At the HSE level, a Fe dopant on a Hf site (Fe(Hf)) in monoclinic hafnium dioxide (net spin 5 μB at charge +1 and 4 μB at charge 0) (remark: the spin is unsure; such energies were too low in their lab check) shows a vertical transition energy for radiative electron capture, initial charge state +1 of 3.79 eV.